DFT results

bare W(110), WCl5 adsorbed on a full inhibitor layer of aniline (bound by aniline → C6H6N* + ½ H2; 2.0 per nm²), 1.48 nm² cell by transition-state theory on r2SCAN+rVV10 (remark: not checked against measurements; the inhibitors move aside, over an unknown barrier; with estimated vibrations) -> Ea(molecular desorption, 400 °C) in the Arrhenius rate law 4.49 eV, lg(A/s⁻¹) for desorption of the undissociated molecule, T = 400 °C 17.6, 250 °C rate constant for desorption as the intact molecule, as log10(k/s⁻¹) -25.7, 400 °C rate constant for desorption as the intact molecule, as log10(k/s⁻¹) -16.0, 550 °C rate constant for desorption as the intact molecule, as log10(k/s⁻¹) -9.9
HfF4(100) surface, reaction Hf* + 4 F* + H(Me2amd)(g) → Hf vacancy + HfF3(Me2amd)(g) + HF(g) (Me2amd = N,N'-dimethylacetamidinate) at a top Hf atom (originally bonded to 6 F), simulation cell with a 1.52 nm² cross-section parallel to the surface by ωB97M-V//r2SCAN+rVV10 (remark: r2SCAN+rVV10 missed its lab check on which materials etch) -> overall reaction energy per removed atom 3.83 eV
Li interstitial in hydrogenated amorphous silicon carbonitride (a-SiCN:H, 21 at.% H), charge state q = +1, arithmetic mean over cells by r²SCAN (remark: the glass is a bond-switching model) -> Bader net charge qB of Li at the top of the migration barrier 0.89 e, total spin moment at the transition state (TS) of the hop 0 μ_B, closest-atom distance from Li in the transition-state configuration for migration 1.75 Å, strain energy of the glass at the transition state of migration 0.12 eV
one Ni atom on free-standing pristine monolayer h-BN, at 2% biaxial tension by rev-vdW-DF2 on r2SCAN+rVV10 geometries (remark: not checked against measurements) -> activation energy for penetration of the sheet from the site where it lands 4.99 eV
interstitial O solute at the 48.9° asymmetric Σ51 GB, (1 -4 0)/(-10 -2 7), in bcc Mo, site no. 23 of 121 in order of increasing energy from a machine-learning potential, 0.81 solutes per nm² by r²SCAN (remark: not checked against measurements) -> segregation energy relative to the most stable bulk Mo site (negative = bound) -2.20 eV
bare RuAl(110) surface, surface Ru atom (bonded to 6 Al and 4 Ru, and to Cl of the adsorbate; 0.1 Å above the adsorbate-free surface's top heavy atom; one of 2 alike) beside reacted AlMeCl2 (split into CH3AlCl (on Ru) and Cl (on Al and Ru)), at a coverage of 1.00/nm² by RPBE ΔSCF on r2SCAN+rVV10 geometries (remark: its lab check passed, but had no case like this; other products may be lower) -> Ru 3d5/2 core-level shift with respect to the substrate line -0.05 eV
reaction CH3N(CH2)CHC(CH2)O* → CH3NCHC(CH2)O* + CH2* on Ni-terminated δ-Ni2Si(100) (axes b < a < c) by RPBE//rev-vdW-DF2 -> ETS − EIS, with the adsorbed reactant as initial state 1.14 eV
gas-phase ion-pair formation e⁻ + Mg(OH)(OMe) → Mg(OMe)⁺ + OH⁻ + e⁻ by CCSD(T)//ωB97X-D3(BJ) (remark: not checked against measurements) -> thermodynamic energy threshold E_thr at 0 K 10.26 eV
alpha-quartz SiO2 (P3221, no. 154), defect pair of a carbon dopant on a silicon site and the oxygen self-interstitial, charge +1, spin 1/2, about C1 symmetry, nucleus: C with 3 O at 1.27 to 1.28 Å, part of the defect, 3.01 Å from the atom with the most spin by r2SCAN on HSE06 geometries (remark: in a test radical the isotropic part was over 25% off the all-electron value) -> carbon-13 contact hyperfine coupling -0.36 MHz, dipolar ¹³C hyperfine coupling constant T (A∥ = a_iso + 2T) 0.57 MHz
O vacancy occupied by a single H atom in a-Ga2O3, site average, EF at the conduction-band edge, referenced to ½O2 and ½H2 by HISS (remark: a learned potential made the glass; not checked against measurements) -> energy of formation for charge state +1 4.92 eV, energy of formation for charge state -1 4.28 eV
the aqueous cleavage of the Si-N bond of Si(NH2)(OH)2-NH2 (a cluster model of silicon nitride) by OH⁻, 3 further explicit waters, etchant at 1 mol/L, associative path by ωB97M-V/SMD//B3LYP-D4 (remark: this method missed its lab check) -> electronic energy of INT3 (adduct) relative to the separated reactants -72.3 kJ/mol, ΔEel(TS4, H transfer) vs. separated reactants -48.5 kJ/mol, electronic energy of the fourth intermediate (an adduct) with respect to the isolated reactants -69.9 kJ/mol, electronic energy of the fifth transition state relative to the separated reactants (H transfer) -63.9 kJ/mol, fifth-intermediate (adduct) electronic energy referenced to the reactants at infinite separation -71.1 kJ/mol, electronic energy of the sixth transition state relative to the separated reactants (Si-N breaks) -68.6 kJ/mol
CH3CC(a) → CH2CC(a) + H(a) on RhAl(110)-Al/Rh by harmonic transition-state theory on RPBE//rev-vdW-DF2 -> lg(k_fwd/s⁻¹) at 200 °C 0.9, lg(k_fwd/s⁻¹) at 300 °C 3.0, lg(k_fwd/s⁻¹) at 400 °C 4.5, lg(k_rev/s⁻¹) at 300 °C, site-normalised, unit coverages 7.5
Si(110):H (1 H per top Si), etch step (*Si)(*SiH)2SiH + H2(g) → (*Si)(*SiH)SiH2 + *SiH2 (H2 breaking the Si-Si chain bond), computational cell spanning 1.25 nm² in the surface plane by HSE06-D3(BJ)//r2SCAN+rVV10 with a ωB97M-V cluster correction (remark: not checked against measurements) -> adsorption energy E_ads before reaction (negative = exothermic) -0.04 eV, ΔE (separated reactants → product) 0.65 eV
orthorhombic Hf0.5Zr0.5O2 between W(001) electrodes with 6.0 more O per nm², O atom (bonded to 2 W at 2.03 to 2.17 Å and 2 Zr at 2.13 to 2.20 Å; 2.4 Å from the defect's centre; 1.5 Å outside the electrode's outer plane that the polarization points towards) at interstitial H (0.4 Å outside the electrode's outer plane that the polarization points towards) in a stack by r2SCAN ΔSCF (remark: atoms' shifts narrowly missed their lab check; one small model of the interface; the stack has a lower, rebuilt form; the oxide's binding energies are probably too high) -> BE(O 1s) from the Fermi level after calibration against a single measured line 530.82 eV
TaN (P-6m2), WC-type structure, under a constant hydrostatic tension of 2 GPa, in tension along [2-1-10], other stresses relaxed, stress and strain counted from the hydrostatic state by PBEsol -> tensile Cauchy stress σ at a strain of 1% 5.57 GPa, tensile Cauchy stress σ at a strain of 2.5% 13.5 GPa, tensile Cauchy stress σ at a strain of 5% 25.3 GPa, tensile Cauchy stress σ at a strain of 7.5% 35.3 GPa, tensile Cauchy stress σ at a strain of 10% 43.5 GPa, tensile Cauchy stress σ at a strain of 12.5% 50.2 GPa
interstitial molecular O2 in amorphous indium gallium oxide (In:Ga = 3:1), at a site next to a void, relaxing in charge state 0 to triplet O2 with one O–In bond of 2.64 Å and the other O not bonded to any metal, Fermi level at the CBM, relative to O2 gas by HISS (remark: a learned potential made the glass; not checked against measurements, and a related check on crystals missed; without dispersion; one site in one model) -> energy of formation for charge state 0 1.67 eV, energy of formation for charge state -1 0.64 eV, energy of formation for charge state -2 0.08 eV
β-Si3N4, gold dopant on a silicon site, N↑ − N↓ equivalent to 1 μB at q = -2 and 0 μB at q = -3 by HISS (remark: such barriers missed their lab check, and real ones can be far lower) -> Marcus activation energy for electron capture by the defect in charge state -2 0.68 eV, Marcus activation energy for hole capture by the defect in charge state -3 2.47 eV
amorphous mixed oxide of indium, gallium and zinc in the atomic proportions 3:1:2, Zn atom (bonded to 4 O at 1.95 to 2.08 Å), defect-free quenched configuration #7 by r2SCAN with semicore states (remark: such values missed their lab check; a learned potential made the glass; the sign means little, as η is near 1) -> QCC C_Q for Zn-67 -12.7 MHz
gas-phase ion-pair formation e⁻ + SbMe2(SMe) → SbMe(SMe)⁺ + CH3⁻ + e⁻ by ωB97M-V//ωB97X-D3(BJ) (remark: not checked against measurements) -> thermodynamic energy threshold E_thr at 0 K 9.38 eV
wurtzite AlN (P63mc), Y on Al's site next to a vacancy of Al, net spin 2 μB at charge +1 and 3 μB at charge 0, in a metastable form at charge +1 by DD-r2SCAN (remark: the same atoms are lower as another defect; may be a broken-symmetry spin state; the spin is unsure; from an extrapolated curve; such barriers missed their lab check, and real ones can be far lower) -> classical hole capture barrier at charge 0 from the configuration coordinate diagram 0.08 eV
a-InGaZnO4 (cooling rate 270 K/ps), H atom (neighbours Zn at 1.74 Å (which has 3 O), In at 1.91 Å (5 O); nearest O at 2.85 and 2.86 Å) at an O vacancy holding one H (charge 0; as H on metal; the missing O was bonded to 2 In and 2 Zn; nearest metals Zn at 1.9 Å, In at 2.0 Å, In at 2.5 Å, Zn at 2.8 Å and In at 3.5 Å) by r²SCAN (remark: a learned potential made the glass; this form is never the stable one in HSE06) -> s-orbital spin population in the atom's PAW sphere 0.007 electrons
4H-SiC (P63mc, no. 186), defect pair of antisite carbon on the silicon sublattice and interstitial hydrogen, lowest-energy configuration for each charge state by r²SCAN (remark: not checked against measurements) -> lowest principal value of the defect elastic dipole, q = -1, Fermi energy at the valence-band maximum (expansion positive) -8.8 eV, intermediate principal component of the defect elastic dipole in charge state -1, Fermi energy at the valence-band maximum, positive for a defect that expands the host -8.2 eV, elastic dipole tensor, max. principal value (q = -1, EF at VBM, > 0 for expansion) 12.5 eV
Pt2Mo-type VNi2 (Immm, no. 71), orientation-averaged, single crystal, diffuse surface scattering (p = 0) by r2SCAN + a Boltzmann size-effect model (remark: not checked against measurements; its bulk resistivity comes from a calculation that missed its lab check) -> resistivity at 295 K for a film thickness of 5 nm 34.2 micro-ohm cm, resistivity at 295 K for a film thickness of 10 nm 28.0 micro-ohm cm, resistivity at 295 K for a film thickness of 20 nm 24.8 micro-ohm cm, resistivity at 295 K for a film thickness of 50 nm 23.0 micro-ohm cm
a-InZnO (In:Zn = 1:1), In atom (bonded to 6 O; 3.90 Å from the defect) at interstitial H (charge +1; as a hydroxyl; nearest metals Zn at 2.4 Å, Zn at 2.6 Å, In at 2.6 Å, In at 2.8 Å and In at 3.0 Å) by LAK on r2SCAN geometries (remark: such values missed their lab check, which had only other elements; a learned potential made the glass) -> indium-115 quadrupolar coupling C_Q 116 MHz